rev-vdW-DF2 predicts that the band of the bend of OH bonded to Si (mixed with the bend of OH bonded to Ru and Si; the lower in wavenumber of 2 such; one mode per cell) at the reacting site before the step O-H* + O-Ru(EtCp)* → (O)2Ru* + EtCpH (earlier: Ru(EtCp)(dmpd) binds at O-H and loses dmpd as Hdmpd; dmpd = 2,4-dimethylpentadienyl) on amorphous SiO2 with 4.1 OH per nm² (1.5 nm² cell) (remark: not checked against measurements; one small patch, and a learned potential made the glass) has an IR intensity per cell with the field normal to the surface of 8.7 km/mol.